Computed values

## BaZn2As2 (space group P-3m1), +2% biaxial strain in the (0001) plane
DFT-r2SCAN results
cell length a: 4.368 Å
unit-cell edge length c: 7.510 Å
crystallographic density Dx: 5.593 g/cm3
mean nearest-neighbour distance: 2.715 Å
distance from zinc to the closest atom in its first coordination shell: 2.568 Å
longest Zn–X distance (X = first-shell neighbor): 2.611 Å